Computed values

DFT (PBEsol) run on ZrAuLi in I4mm, on the lattice of ZrAuCu finished: mean Fermi velocity = 2.003 10⁵ m/s, Drude plasma energy (mean over directions) = 1.576 eV, Drude plasma energy (in the basal plane) = 1.686 eV, Drude plasma energy (along c) = 1.328 eV, resistivity times mean free path, ρλ (mean over directions) = 51.42 10⁻¹⁶ Ω m², resistivity times mean free path, ρλ (in the basal plane) = 46.28 10⁻¹⁶ Ω m²